Calculated properties

| Compound | Symmetry | Case | Theory | Remark | Substitution energy [eV] |
|---|---|---|---|---|---|
| GeSi2 | P3m1 | substitutional P impurity at the Ge site (P_Ge) (site 1 of 4), substituted fraction x = 1/12 | LDA | - | 0.27 |
| Ni3Pb2S2 | R-3m | substitutional In impurity at the Pb site (In_Pb) (8-fold site), substituted fraction x = 1/8 | r2SCAN | - | -0.36 |
| rhodium ditelluride | Pa-3 | substitutional I impurity at the Te site (I_Te), substituted fraction x = 1/16 | PET-OMAD-S (machine-learned potential) | - | 0.56 |
| B2 ScAl | - | substitutional Ni impurity at the Sc site (Ni_Sc), substituted fraction x = 1/16 | PBEsol | - | 0.47 |
| NiAs-type NiTe | P63/mmc | Cu substituting for Ni, under +0.5% of biaxial strain in the (0001) plane, 1 in 16 | rev-vdW-DF2 | doubtful: it includes the strain energy of another functional's geometry | 0.43 |
| face-centered cubic palladium | - | Ir substitutional (Ir_Pd), substituted fraction x = 1/27 | SevenNet-0 (machine-learned potential) | - | 0.50 |
| rhombohedral bismuth ferrite | R3c | substitutional Mn impurity at the Fe site (Mn_Fe), substituted fraction x = 1/6 | PBE | doubtful | -0.93 |
| Cu2InGaS4 | I-4 | Zn substituting for Cu (site 1 of 2), 1 in 8 | PBE | - | 0.29 |
| CaGaGe | P6_3/mmc | substitutional Al impurity at the Ge site (Al_Ge), substituted fraction x = 1/12 | PBEsol | - | 0.64 |
| WVS2Te2 | P-6m2 | Br substituting for Te, 1 in 8 | r2SCAN+rVV10 | doubtful: it includes the strain energy of another functional's geometry | -1.18 |
| Cs3Rb3Cl3IBr2 | Cmm2 | substitutional S impurity at the Br site (S_Br), substituted fraction x = 1/6 | PET-OMat-S (machine-learned potential) | - | 2.75 |
| WMoCuAl5 | P4/mmm | substitutional Cr impurity at the W site (Cr_W), substituted fraction x = 1/4 | PBEsol | - | 0.27 |
| ZrNb3C4 | R-3m | substitutional P impurity at the C site (P_C) (next to 6 Nb), substituted fraction x = 1/16 | MACE-MPA-0 (machine-learned potential) | - | 0.53 |
| Pt4Se5Te3 | P3m1 | Bi substituting for Te (site 1 of 3), 1 in 9 | MACE-MPA-0 (machine-learned potential) | doubtful: it includes the strain energy of another functional's geometry | 0.20 |
| MoFe2B4 | Immm | substitutional Re impurity at the Mo site (Re_Mo), substituted fraction x = 1/5 | PBEsol | - | 1.19 |
| zinc-blende mercury selenide | F-43m | substitutional Bi impurity at the Se site (Bi_Se), substituted fraction x = 1/16 | PBEsol | - | 1.42 |
| Al7P2As2Sb3 | Cm | substitutional Ge impurity at the As site (Ge_As) (site 1 of 2), substituted fraction x = 1/6 | PBEsol | - | 1.52 |
| LiAgCl2 | I4_1/amd | substitutional Ni impurity at the Ag site (Ni_Ag), substituted fraction x = 1/8 | SevenNet-l3i5 (machine-learned potential) | - | 0.74 |
| zinc-blende InAs | F-43m | Zn substituting for In, 1 in 16 | PBEsol+D3(BJ) | doubtful: it includes the strain energy of another functional's geometry | 0.45 |
| GaAl3PSb2As | Pm | substitutional Te impurity at the Sb site (Te_Sb) (next to 4 Al), substituted fraction x = 1/8 | SCAN | doubtful: it includes the strain energy of another functional's geometry | 0.32 |
| CdZn2S3 | R3 | substitutional P impurity at the S site (P_S) (site 4 of 4), substituted fraction x = 1/12 | PET-OMat-S (machine-learned potential) | - | 1.99 |
| ordered AlSe0.5S0.5 | P-6m2 | substitutional Hg impurity at the Al site (Hg_Al) (next to 1 Al and 3 S), substituted fraction x = 1/16 | PET-OMat-S+D3(BJ) (machine-learned potential) | - | 1.40 |
| ordered Ta0.5Nb0.5Al3 | Cmmm | substitutional W impurity at the Nb site (W_Nb), -0.75% biaxial strain in the (010) plane ({001} in the parent tetragonal cell), 1/4 doping | MACE-MPA-0 (machine-learned potential) | - | 1.01 |
| Li2TaNbO6 | R3 | substitutional Zn impurity at the Li site (Zn_Li) (site 1 of 2), substituted fraction x = 1/8 | PBE | - | 3.10 |
| ordered SnS1.5Se0.5 | P3m1 | substitutional Ga impurity at the Sn site (Ga_Sn) (site 4 of 4), substituted fraction x = 1/12 | LDA | doubtful: it includes the strain energy of another functional's geometry | 0.46 |
| cesium superoxide | I4/mmm | substitutional F impurity at the O site (F_O), (001)-oriented, in-plane biaxial strain of -2%, 1 of 16 sites doped | r2SCAN | - | -1.13 |
| titanium aluminide | C2/m | substitutional Mg impurity at the Ti site (Mg_Ti), substituted fraction x = 1/18 | SevenNet-l3i5 (machine-learned potential) | - | 0.73 |
| SrAg4PbO4 | C2 | substitutional N impurity at the O site (N_O) (3-fold site), substituted fraction x = 1/12 | MACE-MPA-0 (machine-learned potential) | - | 3.63 |
| NiAs-type magnesium telluride | P6_3/mmc | substitutional Bi impurity at the Te site (Bi_Te), substituted fraction x = 1/24 | PET-OMat-S (machine-learned potential) | - | 2.09 |
| Be5Fe2Al4 | C2/m | substitutional Li impurity at the Be site (Li_Be) (site 3 of 3), substituted fraction x = 1/15 | rSCAN | doubtful: it includes the strain energy of another functional's geometry | 1.13 |
| ordered Rb0.5K0.5Cl | P4/mmm | substitutional Cu impurity at the K site (Cu_K), substituted fraction x = 1/8 | AM05 | - | 4.25 |
| Hf2S2SeTe | P3m1 | Lu substituting for Hf (6-fold site), 1 in 8 | r2SCAN | doubtful: it includes the strain energy of another functional's geometry | -0.23 |